MACE-MPA-0 (machine-learned potential) gives CsCl-type cobalt aluminide (+1% uniaxial strain along [111]) a strain energy per atom of 1.170 meV atom⁻¹ and a σ_uniaxial (tensile > 0) of 3.195 GPa. PET-OMat-S (machine-learned potential) gives orthorhombic PtNiSi2 in No. 31 (-0.8% biaxial strain in the (001) plane) a strain energy per atom of 1.400 meV atom⁻¹ and an average in-plane normal stress (+ tensile, − compressive) of -2.069 GPa. DFT-PBE predicts that B6AlSb7 in Cm (+1.2% uniaxial strain along [100]) has a strain energy per atom of 1.236 meV atom⁻¹ and a σ_uniaxial (tensile > 0) of 1.684 GPa. DFT-PBEsol predicts that trigonal TiSiC2 in No. 156 (+3% biaxial strain in the (0001) plane) has a strain energy per atom of 23.07 meV atom⁻¹ and an average in-plane normal stress (+ tensile, − compressive) of 10.16 GPa. DFT-PBE predicts that zeta′-Ag2Ga (+1% biaxial strain in the (0001) plane, other dimensions held) has a strain energy per atom of 1.920 meV atom⁻¹ and an average in-plane normal stress (+ tensile, − compressive) of 1.923 GPa. Stillinger-Weber (force field) gives rhombohedral Cd2Zn2S3Se in No. 160 (-1.5% uniaxial strain along [0001]) a strain energy per atom of 1.722 meV atom⁻¹ and a σ_uniaxial (tensile > 0) of -1.609 GPa. PET-MAD-S 1.6 (machine-learned potential) predicts that orthorhombic Sc6GaN7 in No. 71 (-1% biaxial strain in the (100) plane) has a strain energy per atom of 3.328 meV atom⁻¹ and an average in-plane normal stress (+ tensile, − compressive) of -4.920 GPa. DFT-PBE gives rhombohedral Ge3Si3N8 in No. 146 (-3.6% biaxial strain in the (0001) plane, other dimensions held) (remark: doubtful) a strain energy per atom of 51.64 meV atom⁻¹. MACE-MPA-0 (machine-learned potential) gives trigonal Hg3Zn5S8 in No. 156 (+1% biaxial strain in the (0001) plane) a strain energy per atom of 1.536 meV atom⁻¹ and an average in-plane normal stress (+ tensile, − compressive) of 1.071 GPa. DFT-r2SCAN predicts that cubic caesium hafnium iodide in No. 225 (+2% biaxial strain in the (110) plane) has a strain energy per atom of 2.219 meV atom⁻¹ and an average in-plane normal stress (+ tensile, − compressive) of 0.371 GPa. GFN1-xTB (tight binding) predicts that SnGe in Imm2 (-0.5% biaxial strain in the (001) plane) has a strain energy per atom of 0.343 meV atom⁻¹ and an average in-plane normal stress (+ tensile, − compressive) of -0.415 GPa. SevenNet-0+D3(BJ) (machine-learned potential) predicts that triclinic Li3AlAs2Mo2O14 in No. 2 (+2.4% uniaxial strain along [001], other dimensions held) has a strain energy per atom of 2.535 meV atom⁻¹ and a σ_uniaxial (tensile > 0) of 2.946 GPa.